DFT results

1. AlAs$_{0.9375}$P$_{0.0625}$/AlP interface, strained to AlAs$_{0.1875}$P$_{0.8125}$ (001): HSE06 with spin–orbit coupling electron barrier from the first layer into the second -0.180 eV, hole barrier from the first layer into the second 0.614 eV, calculated first layer's gap 1.75 eV, calculated second layer's gap 2.18 eV
2. InAs/In$_{0.8125}$Ga$_{0.1875}$As interface, strained to InAs (001): HSE06 with spin–orbit coupling electron barrier from the first layer into the second 0.0197 eV, hole barrier from the first layer into the second -0.0571 eV, calculated first layer's gap 0.300 eV, calculated second layer's gap 0.262 eV
3. ZnTe/MgSe$_{0.5625}$Te$_{0.4375}$ interface, strained to ZnTe (110): HSE06 with spin–orbit coupling electron barrier from the first layer into the second -0.114 eV, hole barrier from the first layer into the second 1.01 eV, calculated first layer's gap 1.99 eV, calculated second layer's gap 2.88 eV
4. Ba0.5Pb0.5TiO3/K0.5Na0.5NbO3 on KSbO3(001): a dielectric-dependent hybrid with spin–orbit coupling (remark: this method failed a lab check: barrier for electrons) electron barrier from the first layer into the second -0.343 eV
5. InAs/MgSe0.4375Te0.5625 on InAs(110): HSE06 with spin–orbit coupling (remark: this method failed a lab check: barrier for electrons) electron barrier from the first layer into the second 1.55 eV
6. Al$_{0.125}$Ga$_{0.875}$N/Al$_{0.875}$Ga$_{0.125}$N interface, strained to Al$_{0.1875}$Ga$_{0.8125}$N (0001): HSE06 with spin–orbit coupling electron barrier from the first layer into the second 0.973 eV, calculated first layer's gap 3.50 eV, calculated second layer's gap 4.90 eV
7. In$_{0.3125}$Ga$_{0.6875}$Sb/In$_{0.5625}$Ga$_{0.4375}$Sb interface, strained to In$_{0.5625}$Ga$_{0.4375}$Sb (001): HSE06 with spin–orbit coupling electron barrier from the first layer into the second 0.0298 eV, hole barrier from the first layer into the second 0.0650 eV, calculated first layer's gap 0.0796 eV, calculated second layer's gap 0.174 eV
8. In0.4375Al0.5625As0.25P0.75/In0.0625Ga0.9375As0.875P0.125 on GaAs(001): HSE06 with spin–orbit coupling electron barrier from the first layer into the second -0.195 eV, hole barrier from the first layer into the second -0.557 eV, calculated first layer's gap 2.08 eV, calculated second layer's gap 1.33 eV